At the r2SCAN on HSE06 geometries level, a Mn atom occupying a Ga lattice site neighboring a Cd atom occupying a Ga lattice site in GaN (charge +1, spin 1, about Cs symmetry, nucleus: Cd with 4 N at 2.15 to 2.28 Å, part of the defect, 3.24 Å from the atom with the most spin) (remark: the isotropic part lacks core polarization) shows an isotropic hyperfine parameter a(¹¹¹Cd) of -23.3 MHz and an anisotropic ¹¹¹Cd hyperfine coupling constant b (A∥ = a + 2b) of -1.90 MHz.